Computed values

Formula; Symmetry; Case; Method; Remark; Result
Al(N(CH3)2)2(Me-amd) on Al/Ru-terminated RuAl(110); -; Me-amd: N,N'-dimethylacetamidinate; rev-vdW-DF2; -; "nearest surface Ru distance from adsorbate Al 2.56 Å; shortest Al_ads–Al_surf distance 2.72 Å; nearest surface Ru distance from adsorbate N 2.16 Å; nearest surface Ru distance from adsorbate H 1.99 Å; largest Al-N bond length inside the adsorbate 1.97 Å; largest C-N bond length inside the adsorbate 1.50 Å"
cubic gallium monoarsenide; -; molybdenum replacing gallium, minimum-energy configuration at every charge state; HSE; the spin is unsure; "relaxation volume ΔV_rel of the 0 charge state 2.5 Å^3; minimum dE_f/dε over defect orientations for biaxial tensile strain in the (001) plane, charge state 0 -20 meV/%; maximum dE_f/dε over defect orientations for biaxial tensile strain in the (001) plane, charge state 0 1 meV/%; rate of change of the formation energy with uniaxial-stress tensile strain along [110], q = 0, lowest value over orientations -10 meV/%; maximum ∂E_form/∂ε over orientations, uniaxial tension along [110] with lateral relaxation, charge state 0 0 meV/%"
Si2H6/wz-ZnO(10-10) (clean); -; intact molecule, surface coverage 0.75 nm^-2; rev-vdW-DF2//r²SCAN+rVV10; "not checked against measurements; at best metastable, as a reacted form is lower in r2SCAN+rVV10"; ΔE_ads (negative means binding) -0.67 eV
a-GaZnO (Ga:Zn = 1:1); -; "Ga atom (bonded to 4 O; 3.96 Å from the defect) at interstitial H (charge -1; as a hydroxyl; nearest metals Zn at 2.2 Å, Zn at 2.3 Å, Ga at 2.4 Å, Ga at 2.5 Å and Zn at 2.6 Å)"; r²SCAN; "such values missed their lab check; a learned potential made the glass; metals trap two of the electrons; includes a lasting rearrangement of the glass"; "gallium-71 quadrupolar coupling C_Q -13.2 MHz; quadrupolar asymmetry parameter ηQ 0.76"
hexagonal gallium mononitride; P6_3mc; Cu replacing Ga at an edge-type threading dislocation with an a-type Burgers vector, Burgers vector 1/3⟨11-20⟩, line along [0001], glide plane (1-100), core structure: 5/7 ring, one defect per 10.4 Å of line; HSE06 on r²SCAN geometries; the same calculation in r2SCAN missed its lab check in Si; "dislocation binding energy for a Fermi level 1.6 eV above the valence band maximum, positive if attractive 2.60 eV; dislocation binding energy for a Fermi level 2.8 eV above the valence band maximum, positive if attractive 1.38 eV"
hydroxylated m-HfO2 (-111) bearing 2.3 on-top OH/nm² and 2.3 bridge-bonded OH/nm²; -; one impact of a neutral 25 eV Ar atom, straight down the normal, aimed 0.89 Å off the O atom sitting 1.8 Å below the top and 1.97 Å off the O atom sitting 1.3 Å below the top, slab at 0 K, depth measured downward from the host's highest atom, negative above; r²SCAN molecular dynamics; "the total energy wasn't well conserved; one trajectory, not a mean"; "projectile's kinetic energy 1.2 fs into the simulation 25.04 eV; projectile's kinetic energy 7.1 fs into the simulation 25.05 eV; projectile's kinetic energy 13 fs into the simulation 24.86 eV; projectile's kinetic energy 18.9 fs into the simulation 23.39 eV; projectile's kinetic energy 26.3 fs into the simulation 15.04 eV; projectile's kinetic energy 33.4 fs into the simulation 4.49 eV"
amorphous AlF3; -; ligand transfer F* + Al(CH3)3 → CH3* + AlF(CH3)2, which hands CH3 to a top Al atom (originally bonded to 5 F), 1.39 nm² cell; HSE06-D3(BJ)//r²SCAN+rVV10; "r2SCAN+rVV10 missed its lab check on barriers; a higher saddle may lie on the way; a more strongly bound state lies off this path; one site of one small amorphous model"; overall barrier height with desorption, max(Ej − Ei) for state j after state i 1.24 eV
decomposition of SiI4* into SiI3* and I* over the Mo/Si-terminated (110) facet of MoSi2 in its tetragonal phase; -; -; rev-vdW-DF2; not checked against measurements; ΔE_rxn (species adsorbed separately) -0.84 eV
reaction ZrCpCl3* + SiCl3* → ZrCpCl2* + SiCl4* on Si-terminated ZrSi2(021) (axes c < a < b); -; -; rev-vdW-DF2; this method puts whole depositions too far uphill; ΔE_rxn (species adsorbed separately) 0.65 eV
clean β-Si3N4(0001) surface; -; N atom (bonded to 2 C and Si) of intact adsorbed SiH3(NiPr2), coverage = 0.67/nm2; r²SCAN ΔSCF on r²SCAN+rVV10 geometries; "not checked against measurements; the surface is metastable, as it has a lower form; at best metastable, as a reacted form is lower"; "chemical shift of the nitrogen 1s binding energy relative to nitrogen bound to 2 C and Si in SiH3(NiPr2) vapour 1.21 eV; initial-state contribution to the N 1s core-level shift relative to N bonded to 2 C and Si in gaseous SiH3(NiPr2) 2.40 eV; N 1s core-level shift, final-state (screening) term, referenced to N bound to 2 C and Si in gaseous SiH3(NiPr2) -1.19 eV"
amorphous SiO2 network averaging 1/6 OH group per Si atom (model stoichiometry Si36O75H6); -; reaction Si-O + CH3OH → Si-OCH3 + H-O of one molecule with one Si-O bond, single typical site: bond length 1.61 Å, Si under attack with 4 O neighbors, departing O with 2 Si neighbors and a bond angle of 156°; PBE0-D3(BJ) on r²SCAN+rVV10 geometries; "not checked against measurements; the glass is a bond-switching model"; relative energy ΔE of the reactant complex (free gas + empty glass = 0) -0.42 eV
diamond cubic elemental silicon; Fd-3m; cobalt in an interstitial position next to substitutional gallium, charge 0, spin 1, about C3v symmetry, nucleus: Si with 4 Si at 2.35 to 2.36 Å, 4.49 Å from the atom with the most spin, mean of 6 alike; r²SCAN on HSE06 geometries; -; local spin population from Voronoi analysis 0.010 electrons